Simulation summary

* delta-TiH2 (Fm-3m), +2% biaxial strain in the (001) plane, other dimensions held: r2SCAN ρλ perpendicular to the c-axis 12.00 10⁻¹⁶ Ω m², ρ × λ parallel to the c axis 13.91 10⁻¹⁶ Ω m², strain energy per atom 4.599 meV/atom, mean in-plane stress (negative in compression) 5.089 GPa
* MoSiC2 (P-4m2): r2SCAN ρλ perpendicular to the c-axis 7.482 10⁻¹⁶ Ω m², ρ × λ parallel to the c axis 9.124 10⁻¹⁶ Ω m²
* β-Sn (I41/amd), +2.4% biaxial strain in the (001) plane, other dimensions held: r2SCAN ρλ perpendicular to the c-axis 8.350 10⁻¹⁶ Ω m², ρ × λ parallel to the c axis 10.24 10⁻¹⁶ Ω m², mean in-plane stress (negative in compression) 2.529 GPa
* Rh3Pt (P-6m2): PBEsol ρλ perpendicular to the c-axis 4.442 10⁻¹⁶ Ω m², ρ × λ parallel to the c axis 3.704 10⁻¹⁶ Ω m²
* face-centered cubic Pd, (001) in-plane biaxial strain of +2.25%: PBE ρλ perpendicular to the c-axis 4.128 10⁻¹⁶ Ω m², ρ × λ parallel to the c axis 4.162 10⁻¹⁶ Ω m²
* TaMoN (P3m1), lattice fixed to that of HfMoN: PBEsol ρλ perpendicular to the c-axis 7.802 10⁻¹⁶ Ω m², ρ × λ parallel to the c axis 6.742 10⁻¹⁶ Ω m²
* TaTiSi (P3m1): r2SCAN ρλ perpendicular to the c-axis 9.404 10⁻¹⁶ Ω m², ρ × λ parallel to the c axis 79.06 10⁻¹⁶ Ω m²
* B2 MgAu (Pm-3m), [001] axis strained by -2.4%, remaining dimensions unchanged: vdW-DF-cx ρλ perpendicular to the c-axis 8.600 10⁻¹⁶ Ω m², ρ × λ parallel to the c axis 8.652 10⁻¹⁶ Ω m², strain energy per atom 2.396 meV/atom, σ_uniaxial (tensile > 0) -2.362 GPa
* NbTa2C3 (I4/mmm): PBEsol ρλ perpendicular to the c-axis 6.853 10⁻¹⁶ Ω m², ρ × λ parallel to the c axis 20.88 10⁻¹⁶ Ω m², Voigt-Reuss-Hill Poisson ratio ν_VRH 0.214, longitudinal sound speed in the polycrystalline material 7.263 km/s, vt (polycrystal) 4.382 km/s, ΘD (elastic) 649.2 K
* Rb (Im-3m), (001) in-plane biaxial strain of -1.6%: r2SCAN ρλ perpendicular to the c-axis 26.66 10⁻¹⁶ Ω m², ρ × λ parallel to the c axis 26.77 10⁻¹⁶ Ω m²
* HfNbC2 (R-3m): r2SCAN ρλ perpendicular to the c-axis 10.91 10⁻¹⁶ Ω m², ρ × λ parallel to the c axis 10.16 10⁻¹⁶ Ω m²
* nickeline (NiAs) (P63/mmc): r2SCAN ρλ perpendicular to the c-axis 8.906 10⁻¹⁶ Ω m², ρ × λ parallel to the c axis 7.722 10⁻¹⁶ Ω m²
* Ba (Im-3m), +2.4% uniaxial strain parallel to [111]: PBEsol ρλ perpendicular to the c-axis 24.24 10⁻¹⁶ Ω m², ρ × λ parallel to the c axis 22.81 10⁻¹⁶ Ω m², strain energy per atom 2.479 meV/atom, σ_uniaxial (tensile > 0) 0.551 GPa
* hcp Sc: PBE ρλ perpendicular to the c-axis 14.15 10⁻¹⁶ Ω m², ρ × λ parallel to the c axis 5.261 10⁻¹⁶ Ω m²
* fluorite-type LaH2 (Fm-3m), -1% biaxial strain in the (001) plane: r2SCAN ρλ perpendicular to the c-axis 16.98 10⁻¹⁶ Ω m², ρ × λ parallel to the c axis 17.67 10⁻¹⁶ Ω m², strain energy per atom 0.893 meV/atom, mean in-plane stress (negative in compression) -0.936 GPa
* TiW2 (P-3m1): PBEsol ρλ perpendicular to the c-axis 6.422 10⁻¹⁶ Ω m², ρ × λ parallel to the c axis 7.205 10⁻¹⁶ Ω m²
* B1 LaS, +2% (001) biaxial strain, out-of-plane dimension fixed: r2SCAN ρλ perpendicular to the c-axis 12.06 10⁻¹⁶ Ω m², ρ × λ parallel to the c axis 11.00 10⁻¹⁶ Ω m², strain energy per atom 13.60 meV/atom, mean in-plane stress (negative in compression) 4.000 GPa
* Ru2CuAl (I-4m2), lattice fixed to that of Ag2CuAl: PBEsol ρλ perpendicular to the c-axis 10.40 10⁻¹⁶ Ω m², ρ × λ parallel to the c axis 15.18 10⁻¹⁶ Ω m²
* face-centered cubic Ir, (001) in-plane biaxial strain of -3%: optB88-vdW ρλ perpendicular to the c-axis 3.804 10⁻¹⁶ Ω m², ρ × λ parallel to the c axis 3.257 10⁻¹⁶ Ω m², strain energy per atom 52.55 meV/atom, mean in-plane stress (negative in compression) -20.37 GPa
* MoTa2C3 (P-3m1): PBEsol ρλ perpendicular to the c-axis 8.038 10⁻¹⁶ Ω m², ρ × λ parallel to the c axis 8.277 10⁻¹⁶ Ω m², Voigt-Reuss-Hill Poisson ratio ν_VRH 0.248, longitudinal sound speed in the polycrystalline material 7.008 km/s, vt (polycrystal) 4.057 km/s, ΘD (elastic) 608.8 K
* MgB2 (P6/mmm), lattice fixed to that of YB2: r2SCAN ρλ perpendicular to the c-axis 10.29 10⁻¹⁶ Ω m², ρ × λ parallel to the c axis 13.51 10⁻¹⁶ Ω m²
* hcp Y (P63/mmc): RPBE ρλ perpendicular to the c-axis 15.86 10⁻¹⁶ Ω m², ρ × λ parallel to the c axis 6.572 10⁻¹⁶ Ω m²
* Ti2HfC2N (I4mm): r2SCAN ρλ perpendicular to the c-axis 13.13 10⁻¹⁶ Ω m², ρ × λ parallel to the c axis 12.46 10⁻¹⁶ Ω m², Voigt-Reuss-Hill Poisson ratio ν_VRH 0.191, longitudinal sound speed in the polycrystalline material 8.136 km/s, vt (polycrystal) 5.030 km/s, ΘD (elastic) 747.6 K
* 1T-PdTe2: r2SCAN ρλ perpendicular to the c-axis 13.54 10⁻¹⁶ Ω m², ρ × λ parallel to the c axis 15.70 10⁻¹⁶ Ω m²